Calculated properties

crystal; symmetry; case; functional; remark; result
orthorhombic Cu2ZnSiS2Se2; Fmm2, no. 42; (001) biaxial strain, ε = -2%; BLYP; -; "ΔE vs. the undeformed cell 4.732 meV/atom; mean in-plane stress (negative in compression) -1.752 GPa"
Li2O; Fm-3m; +2.4% biaxial strain in the (110) plane; LDA; -; "ΔE vs. the undeformed cell 5.401 meV/atom; mean in-plane stress (negative in compression) 4.417 GPa"
wurtzite BeO; P63mc, no. 186; -2.25% uniaxial deformation along [0001], cell otherwise fixed; r²SCAN; -; "ΔE vs. the undeformed cell 5.846 meV/atom; applied uniaxial stress (σ > 0 for tension) -11.62 GPa"
trigonal Mo3S3Se2Te; P3m1, no. 156; under uniaxial strain of +1.6% in the [1-100] direction; LDA; -; "ΔE vs. the undeformed cell 2.634 meV/atom; applied uniaxial stress (σ > 0 for tension) 2.775 GPa"
rhombohedral GeC; R-3m, no. 166; (0001) biaxial strain, ε = -0.5%; PBEsol; -; "ΔE vs. the undeformed cell 0.914 meV/atom; mean in-plane stress (negative in compression) -2.295 GPa"
tetragonal Hf3Fe2Ni; P4/mmm, no. 123; under uniaxial strain of +3% in the [100] direction; HSE06; doubtful; ΔE vs. the undeformed cell 9.335 meV/atom
rhombohedral EuOH; R-3m, no. 166; (0001) biaxial strain, ε∥ = -4.5%, ε⊥ = 0; PET-OMat-S (machine-learned potential); -; "ΔE vs. the undeformed cell 42.86 meV/atom; mean in-plane stress (negative in compression) -11.99 GPa"
Ge3Si; P3m1; +2% biaxial strain in the (0001) plane, other dimensions held; PBEsol; -; "ΔE vs. the undeformed cell 10.07 meV/atom; mean in-plane stress (negative in compression) 3.458 GPa"
CaMg5As4; P-3m1; -4.5% biaxial strain in the (10-10) plane, other dimensions held; LDA; -; "ΔE vs. the undeformed cell 40.49 meV/atom; mean in-plane stress (negative in compression) -7.467 GPa"
rhombohedral Sr4Te3; R-3m, no. 166; under uniaxial strain of +2% in the [11-20] direction; r²SCAN; -; "ΔE vs. the undeformed cell 1.898 meV/atom; applied uniaxial stress (σ > 0 for tension) 0.737 GPa"
tetragonal GaAs; P42/mnm, no. 136; (001) biaxial strain, ε = +3.6%; PBEsol; -; "ΔE vs. the undeformed cell 22.94 meV/atom; mean in-plane stress (negative in compression) 3.963 GPa"
tetragonal Ga3P2As; I-4m2, no. 119; (001) biaxial strain, ε = -3%; GFN1-xTB (tight binding); -; "ΔE vs. the undeformed cell 13.85 meV/atom; mean in-plane stress (negative in compression) -3.357 GPa"
2H delafossite YCuO2; -; (10-10) biaxial strain, ε = -1.6%; PET-OMat-S (machine-learned potential); -; "ΔE vs. the undeformed cell 6.871 meV/atom; mean in-plane stress (negative in compression) -4.426 GPa"
cubic ordered BaHf0.5Zr0.5O3; Fm-3m, no. 225; (001) biaxial strain, ε = -2%; r²SCAN; -; "ΔE vs. the undeformed cell 15.15 meV/atom; mean in-plane stress (negative in compression) -8.404 GPa"
rhombohedral ordered In0.5Al0.5N; R3m, no. 160; (10-10) biaxial strain, ε = -1.6%; PBEsol; -; "ΔE vs. the undeformed cell 6.764 meV/atom; mean in-plane stress (negative in compression) -5.149 GPa"
rhombohedral Pb2CdSnSe4; R3m, no. 160; +1.6% uniaxial deformation along [0001], cell otherwise fixed; SCAN+rVV10; -; "ΔE vs. the undeformed cell 0.936 meV/atom; applied uniaxial stress (σ > 0 for tension) 0.685 GPa"
tetragonal Ba2Sb; I4/mmm, no. 139; under uniaxial strain of -0.5% in the [110] direction; r²SCAN; -; "ΔE vs. the undeformed cell 0.124 meV/atom; applied uniaxial stress (σ > 0 for tension) -0.207 GPa"
altaite (PbTe); -; under uniaxial strain of +3.6% in the [111] direction; r²SCAN; -; "ΔE vs. the undeformed cell 5.846 meV/atom; applied uniaxial stress (σ > 0 for tension) 1.532 GPa"
cubic Ni7Ge; Fm-3m, no. 225; (001) biaxial strain, ε = +2.4%; PET-OMat-S (machine-learned potential); -; "ΔE vs. the undeformed cell 6.634 meV/atom; mean in-plane stress (negative in compression) 3.721 GPa"
tetragonal ordered Cs0.5RbK0.5S; P-4m2, no. 115; under uniaxial strain of +2.4% in the [100] direction; r²SCAN; -; "ΔE vs. the undeformed cell 1.174 meV/atom; applied uniaxial stress (σ > 0 for tension) 0.401 GPa"
Zn2Mg2SeTe3; R3m; +1% uniaxial strain along [11-20]; AM05; -; "ΔE vs. the undeformed cell 0.679 meV/atom; applied uniaxial stress (σ > 0 for tension) 0.506 GPa"
rhombohedral HfS2; R-3m, no. 166; under uniaxial strain of +1% in the [0001] direction; vdW-DF-C09; -; "ΔE vs. the undeformed cell 0.278 meV/atom; applied uniaxial stress (σ > 0 for tension) 0.386 GPa"
tetragonal Ti2PdNi3Al2; P-4m2, no. 115; +4.5% [001]/[100] shear strain; PET-OMat-S (machine-learned potential); -; "ΔE vs. the undeformed cell 6.683 meV/atom; tangential stress 3.511 GPa"
tetragonal ordered In0.5Al0.5Sb; P-4m2, no. 115; (001) biaxial strain, ε = +2%; mBEEF; -; "ΔE vs. the undeformed cell 5.435 meV/atom; mean in-plane stress (negative in compression) 1.368 GPa"